alpha-cristobalite SiO2 (101) surface carrying 4.9 × 10¹⁴ single silanols/cm², band of the Si-O stretch of OH bonded to Si (mixed with the motion of the slab's own bonds; 2 modes per cell) at the reacting site before the step O-SiH2I* + H2O → O-SiH2(OH)* + HI (earlier: SiH2I2 binds at O-H and loses I as HI), 1.6 nm² cell | DFT-PBEsol (remark: such values missed their lab check in r2SCAN+rVV10) | ω_harm (intensity-weighted mean): 929 cm-1
gas-phase reaction In(CH3)3 + CH3SH → In(CH3S)(CH3)2 + CH4 | CCSD(T)//ωB97X-D3(BJ) (remark: the same calculation in ωB97M-V missed its lab check on activation energies; its basis overbinds saddles with such heavy atoms, so the barrier is probably too low) | enthalpy of activation at 298 K (singlet pathway, from separated reactants): 33.4 kJ/mol